At the r2SCAN+rVV10 level, a bilayer of GaSe-type Ga2SSe (S-Ga-Ga-Se from the bottom) on GaSe midway between AbbA BaaB and AbbA CbbC stacking (sites lettered from the bottom, anions in capitals, strained to a common lattice) (remark: not checked against measurements) shows an energy vs. the AbbA BaaB stacking of 14.57 meV per unit cell, a d_int (distance between the layers' facing atomic planes) of 3.357 angstrom and a potential step (top vacuum minus bottom vacuum) of 214.9 mV.
At the HISS level, an O vacancy defect (Vac_O) in magnesium monoxide (spin magnetic moments of 1 and 0 μB in charge states +1 and 0, respectively) (remark: such values missed their lab check) shows a vertical optical emission energy, conduction band to defect, charge +1 before capture of 2.02 eV, a vertical electron photoionization energy of the defect in charge state 0 of 4.59 eV, a vertical PL energy, valence band hole captured by the defect at q = 0 of 3.22 eV and a vertical photoionization energy for hole emission from charge state +1 of 5.79 eV.
At the r2SCAN level, an O atom (bonded to 2 Ga and 1 Zn; to 2 Ga and 2 Zn without the defect; 3.65 Å from the defect) at interstitial H (charge +1; as a hydroxyl; nearest metals Ga at 2.3 Å, Zn at 2.6 Å, Zn at 2.6 Å, Ga at 3.1 Å and Zn at 3.1 Å) in amorphous gallium zinc oxide with an atomic Ga:Zn ratio of 2:1 (remark: such values missed their lab check; a learned potential made the glass) shows a NQCC C_Q for ¹⁷O of -4.65 MHz and an electric field gradient asymmetry parameter of 0.30.
According to r2SCAN ΔSCF on HSE06 geometries, a Si atom (bonded to 1 O at 1.69 Å and 3 Si at 2.35 to 2.36 Å; 1.7 Å from the defect's centre; 0.7 Å into the Si from the interface) at a regular Si-Si bond with added F (charge -1; 0.3 Å into the amorphous SiO2 from the interface) in a stack of SiO2-on-silicon system with (001) substrate orientation (remark: atoms' shifts narrowly missed their lab check; one small model of the interface; the passivant doesn't stay bonded at the defect; the frozen core made Si's shifts 12% too large in test molecules) has a Si 2p chemical shift relative to the same atom in the absence of the defect of -0.41 eV.
At the ωB97X-D3(BJ) level, gaseous Nb(iPr)F4⁻ (doublet, anion of: tetrafluoro(isopropyl)niobium) shows a net atomic charge of niobium in the Hirshfeld scheme of 0.74 e, a total Hirshfeld charge of the CH(CH₃)₂ moiety of -0.32 e, an algebraically smallest Hirshfeld charge of an individual fluorine atom of -0.39 e, a max. Hirshfeld charge on one F atom of -0.33 e, a Hirshfeld ρ_s(Nb) of 0.83 and a Hirshfeld-partitioned spin on the 2-propyl ligand of 0.04.
At the r2SCAN level, an Ir atom dissolved interstitially in amorphous Na2Si2O5 (charge state 0, averaged over cells) (remark: not checked against measurements; a learned potential made the glass) shows a migration barrier over 10 Å from the lowest-energy site of 2.64 eV.
At the r2SCAN+rVV10 level, an MFM capacitor at V = 0 (film: Pca21 HfO2 (001), both electrodes: TiN (111) with Ti termination) (8 cation planes thick, rock-salt TiN strained to fit the film, abrupt single-domain model, polarization counted from cubic fluorite, polarized from bottom to top, with one O moved from the film's outermost layer into the electrode at the bottom interface, one per 79 Å², neutral cell) (remark: not checked against measurements; an electrode reconstructed; the defect may be spread over several sites) shows an electrons transferred from defect to bottom-electrode atoms (Bader) of 0.02, a number of electrons accepted from the defect by the atoms of the top electrode itself, from Bader charge analysis of 0.08, a Bader atomic charge of the relocated O of -1.45 e and a depth of the moved O beyond the electrode's first metal plane of 1.11 angstrom.
According to rev-vdW-DF2//r2SCAN+rVV10, the reaction I(g) → I(surface) on originally adsorbate-free Si(111) in the (2×2) adatom/rest-atom reconstruction, with 11.7 I nm⁻² added by adsorption (1.53 nm² surface cell) (remark: r2SCAN+rVV10 missed its lab check on metals; a rebuilt layer, which a real surface needn't reach) has a mean ΔE_rxn from zero up to this coverage of -2.19 eV.
According to rev-vdW-DF2, an ordered monolayer of the aminosilane C15H33NSi (O-H* + R-SiMe2(NMe2) → O-SiMe2R* + HNMe2, R = undec-10-enyl) on hydroxyl-terminated α-Al2O3(0001) (bridging OH, 15.3 nm⁻²) (molecules packed at 2.04 per nm², 2 to a cell) (remark: not checked against measurements) has a reaction energy per molecule relative to the uncoated surface and gas-phase molecules (negative = favorable) of -1.00 eV and a reaction energy per unit area relative to the uncoated surface and gas-phase molecules (negative = favorable) of -2.0 eV/nm².
According to HISS, Hf-site Ga near the a-HfO2/a-InGaZnO4 interface (at a depth of 0.6 Å in amorphous HfO2 from interface 2, 8-fold coordinated by O) (remark: one site in one model; a metastable level in HSE06; the same calculation in HSE06 missed its lab check) has a thermodynamic transition level ε(0/-1) relative to the valence band maximum of amorphous InGaZnO4 of 1.81 eV.
According to r2SCAN+rVV10, a single Ti adatom at a close-packed step on the W(110) surface (remark: the slab's magnetism may be an artefact) has a step attachment energy at the ascending step edge, relative to the terrace (negative if bound to the step) of -0.618 eV.
According to r2SCAN on HSE06 geometries, Ga on Si's site next to Ga on Si's site in alpha-quartz SiO2 (P3221) (charge -1, spin 1/2, about C1 symmetry, nucleus: Ga with 4 O at 1.78 to 1.90 Å, part of the defect, 1.9 Å from the atom with the most spin) has a ⁶⁹Ga quadrupolar coupling constant C_Q of 32.2 MHz and a spin-up minus spin-down electron count in the atom's Voronoi cell of -0.007 electrons.
According to PBEsol, polar Pca2₁ Hf0.5Zr0.5O2 with cation-site fractions of 6.25% Mg and 12.5% Nb (fully relaxed at zero stress, one Hf13Zr13Nb4Mg2O64 special quasirandom structure, uniform switching path that exchanges the polar and spacer layers) (remark: not checked against measurements) has a polarization switching barrier of 47.3 meV per formula unit, a ΔE between final and initial polarization states, E_final − E_initial, with dopants kept on their original sites of 1.5 meV per formula unit and a spontaneous polarization P_s (half the switched charge along c) of 53.9 μC/cm2.
At the RPBE//rev-vdW-DF2 level, the reaction HCl* → Cl* + H* on Si-terminated IrSi(011) (axes b < a < c) precovered with 5.1 OH per nm² (surface cell area 1.57 nm²) (remark: any barrier to entering the layer is left out) shows an energy of the activated complex relative to the reactant in the gas phase of 0.31 eV.
At the DD-PBE0 on HSE06 geometries level, an Al–P defect pair (Al_Si–P_Si) in sinoite (disilicon dinitride oxide) (charge -1, spin 1/2, about C1 symmetry, nucleus: O with 1 P at 1.61 Å and 1 Al at 1.78 Å, 1.61 Å from the atom with the most spin) (remark: this charge is never the stable one) shows a ¹⁷O isotropic hyperfine coupling constant of -86.9 MHz, an A_dip(¹⁷O) (A∥ = A_iso + 2A_dip) of -32.8 MHz, an electric quadrupole interaction constant eQV_zz/h of O-17 of -4.91 MHz and a spin-up minus spin-down electron count in the atom's Voronoi cell of 0.187 electrons.
According to r2SCAN on r2SCAN+rVV10 geometries, a free-standing (111) film of 6 cation layers cut from polar orthorhombic (Pca21) ZrO2 (polar axis c, with 1 × (OH⁻ added on the positive face and H⁺ added on the negative face), doped with 1 Ge for Zr per 46 Å² cell, dopants in the outermost cation layer at the polarization's negative face) (remark: not checked against measurements; includes a lasting rearrangement of the host; sensitive to the arrangement of H) has a dopant-induced shift in the vacuum-level step ΔE_vac (P+ surface minus P− surface) of -0.22 eV.